First-principles data

1. InGaN2 (Pm, No. 6), point defect Sc_In (site 2 of 3), 1/6 substitution: HSE06 substitution energy -3.60 eV
2. Hf3Cu2Al7 (C2/m, No. 12), point defect Ag_Cu, 1/6 substitution: MACE-MPA-0 (machine-learned potential) substitution energy 0.66 eV
3. Zr5NbC5 (C2/m): HSE06 density of states within about 0.4 eV of the Fermi energy 0.258 states/eV per atom
4. ZnMoO4 (P2/c, No. 13), point defect Pd_Zn, 1/4 substitution: HISS calculated max. energy gap near E_F 3.181 eV, calculated highest occupied to lowest unoccupied eigenvalue gap 3.181 eV, net spin magnetic moment per cell 2 μB, highest spin magnetic moment among all atomic sites 1.475 μB [experiment: undoped ZnMoO4 (wolframite, P2/c): band gap = 3.22 eV]
5. Zr2S3 (P-31c, No. 163), point defect S_i^{×}, supercell size: 40 atoms: optPBE-vdW density of states within about 0.4 eV of the Fermi energy 0.450 states/eV per atom
6. SrPd2Zn (C2/m, No. 12), point defect V_Zn^{×} (site 2 of 2), supercell size: 36 atoms: PBEsol density of states within about 0.4 eV of the Fermi energy 0.351 states/eV per atom
7. Ba2AuCu(010) (Amm2, No. 38), 11.3 Å slab: AM05 calculated band gap 0.00 eV
8. HfZr2TiN4(110) (P4mm, No. 99), 6.7 Å slab: PBEsol surface energy 1.54 J m-2
9. Cd7S6Se (R3m, No. 160), point defect As_S (site 2 of 6), 1/18 substitution: PET-OMAD-S (machine-learned potential) substitution energy 2.18 eV
10. Ti7Rh(100) (Immm, No. 71), 6.1 Å slab: r2SCAN electron work function 3.46 eV
11. TiRhP(10-10) (P-62m, No. 189), 10.8 Å slab: r2SCAN density of states within about 0.2 eV of the Fermi energy 0.878 states/eV per atom
12. Fe4Pt3Co (P-1): PBEsol density of states within about 0.4 eV of the Fermi energy 0.958 states/eV per atom, spin polarization near E_F -26.17 %, highest spin magnetic moment among all atomic sites 2.845 μB
13. Sc3RuGa3Ge2 (P31m, No. 157), point defect W_Sc, 1/9 substitution: r2SCAN unit-cell edge length a 6.658 angstrom, lattice constant c 4.031 angstrom, average distance from the dopant site to its 15 nearest neighbors 3.081 angstrom, volumetric strain based on volume per atom -1.532 %
14. BeOsSi(110) (I4mm, No. 107), 10.5 Å slab: PBEsol electron work function 4.68 eV
15. HfZrPt2GaBi (I-4, No. 82): PBEsol average volume per atom 20.8 Å³ per atom
16. W2MoS5Te (P3m1, No. 156), point defect V_Mo^{×}, supercell size: 36 atoms: HSE06+D3(BJ) (remark: doubtful) net spin magnetic moment per cell 1.996 μB
17. Sc2TiRh5B2 (P4/mbm), Ta substituting for Sc, 1 in 8: SOGGA (remark: doubtful: it includes the strain energy of another functional's geometry) substitution energy 1.63 eV
18. V6CrGe (Pm-3, No. 200), point defect v_Cr^{×}, supercell size: 32 atoms: TPSS density of states within about 0.4 eV of the Fermi energy 1.018 states/eV per atom
19. HfNbZn2 (P4/mmm, No. 123), point defect Ti_Hf, 1/8 substitution: r2SCAN unit-cell edge length a 4.124 angstrom, lattice constant c 3.900 angstrom, average distance from the dopant site to its 12 nearest neighbors 2.827 angstrom, volumetric strain based on volume per atom -0.930 %
20. NiCo2Se4(010) (C2/m, No. 12), 5.3 Å slab: r2SCAN electron work function 5.24 eV
21. TiTa3V8 (P3m1, No. 156), neutral vanadium-on-tantalum antisite defect (next to 3 Ta, 1 Ti and 12 V), supercell size: 36 atoms: r2SCAN+rVV10 density of states within about 0.4 eV of the Fermi energy 1.221 states/eV per atom
22. Ti2Rh(001) (I4/mmm, No. 139), 14.5 Å slab: r2SCAN calculated band gap 0.00 eV [experiment: bulk Ti2Rh (phase not stated): band gap = 0 eV (a metal, no gap)]
23. Pd3Sn (I4/mmm, No. 139), point defect Sn_Pd^{×} (site 2 of 2), 32-atom supercell, Pd-rich conditions: OFR2 (remark: doubtful: it includes the strain energy of another functional's geometry) formation energy 2.94 eV
24. Mg6GaSn (P4/mmm, No. 123), point defect V_Mg^{×} (next to 4 Ga and 8 Mg), relative to the pure elements, supercell of 32 atoms: r2SCAN+D3(BJ) formation energy 0.70 eV
25. B2 ScZn(110), 7.0 Å slab: r2SCAN average nearest-neighbour interatomic distance 2.860 angstrom, film thickness measured between the outermost atomic centers 4.717 angstrom, minimum nearest-neighbour distance 2.833 angstrom
26. CaCo2Si2, (100) thin film, about 10 Å thick, with zinc in place of the outermost cobalt: LDA electron work function 3.98 eV
27. ZrSnMoSe6 (P-31c, No. 163): rev-vdW-DF2 average volume per atom 24.2 Å³ per atom
28. Cs2BiF6(111) (Fm-3m, No. 225), 10.7 Å slab: PBEsol electron work function 5.61 eV
29. ScGe, (001) thin film, about 10 Å thick, with zirconium in place of the outermost scandium: HSE06 calculated band gap 0.00 eV
30. Fe11Si (Cmmm), (010) surface, 5.9 Å film: HSE06 electron work function 4.83 eV
31. Ti6PdSb2 (P31m, No. 157), point defect V_Sb^{×}, relative to the pure elements, supercell of 27 atoms: r2SCAN-L (remark: doubtful: it includes the strain energy of another functional's geometry) formation energy 3.82 eV
32. Al3InNPAs2 (Pmm2, No. 25): GAM In4NPAs2–Al4NPAs2 mixing energy (Pmm2 endmembers as reference) -13.46 meV atom⁻¹